Task: estimate the r²SCAN result for Y2FePt4Ge3 [P-4m2].
Answer: electrons per atom (filled shells, Ge 4s) 1.4, band centre from the Fermi level (filled shells, Ge 4s) -9.66 eV, electrons per atom (filled shells, Ge 4p) 3.0 and band centre from the Fermi level (filled shells, Ge 4p) -4.10 eV

Q: What does r²SCAN give for MgCu₄ZnGa₂ [P4/mmm]?
A: The electrons per atom (filled shells, Cu 3d) is 9.8, the band centre from the Fermi level (filled shells, Cu 3d) is -3.77 eV, the electrons per atom (filled shells, Zn 3d) is 10, the band centre from the Fermi level (filled shells, Zn 3d) is -8.07 eV, the electrons per atom (filled shells, Ga 4s) is 1.4 and the band centre from the Fermi level (filled shells, Ga 4s) is -7.35 eV.

Task: estimate the r²SCAN+rVV10 result for BaMgCdBr₆ [P-31c].
Answer: electrons per atom (filled shells, Ba 5p) 6.0, band centre from the valence band top (filled shells, Ba 5p) -11.26 eV, electrons per atom (filled shells, Cd 4d) 10, band centre from the valence band top (filled shells, Cd 4d) -6.85 eV, electrons per atom (filled shells, Br 4p) 5.7 and band centre from the valence band top (filled shells, Br 4p) -1.18 eV

Task: estimate the r²SCAN result for Be₃WN₄ [Pmn2₁].
Answer: electrons per atom (filled shells, W 5d) 3.4, band centre from the valence band top (filled shells, W 5d) -3.56 eV, electrons per atom (filled shells, N 2p) 4.1 and band centre from the valence band top (filled shells, N 2p) -2.35 eV

Task: estimate the r²SCAN result for TbCoSn₂ [P-1].
Answer: electrons per atom (filled shells, Tb 5d) 2.2, band centre from the Fermi level (filled shells, Tb 5d) -2.43 eV, electrons per atom (filled shells, Co 3d) 8.0, band centre from the Fermi level (filled shells, Co 3d) -1.74 eV, electrons per atom (filled shells, Sn 5s) 1.4 and band centre from the Fermi level (filled shells, Sn 5s) -7.79 eV

Q: What does r²SCAN give for YRh₃Ge₂ [Imma]?
A: The electrons per atom (filled shells, Y 4d) is 1.9, the band centre from the Fermi level (filled shells, Y 4d) is -2.76 eV, the electrons per atom (filled shells, Rh 4d) is 8.4, the band centre from the Fermi level (filled shells, Rh 4d) is -2.87 eV, the electrons per atom (filled shells, Ge 4s) is 1.3 and the band centre from the Fermi level (filled shells, Ge 4s) is -9.83 eV.

Q: What does r²SCAN give for La₃In₂Al₄ [C2/m]?
A: The electrons per atom (filled shells, La 5d) is 2.0, the band centre from the Fermi level (filled shells, La 5d) is -1.48 eV, the electrons per atom (filled shells, La 4f) is 0.1, the band centre from the Fermi level (filled shells, La 4f) is -1.29 eV, the electrons per atom (filled shells, In 5s) is 1.0 and the band centre from the Fermi level (filled shells, In 5s) is -6.06 eV.

Task: estimate the r²SCAN result for Ca₂Sc₄Bi₃O₂ [I4/mmm].
Answer: electrons per atom (filled shells, Sc 3d) 1.8, band centre from the Fermi level (filled shells, Sc 3d) -2.66 eV, electrons per atom (filled shells, Bi 6s) 1.7, band centre from the Fermi level (filled shells, Bi 6s) -11.78 eV, electrons per atom (filled shells, Bi 6p) 4.4 and band centre from the Fermi level (filled shells, Bi 6p) -3.18 eV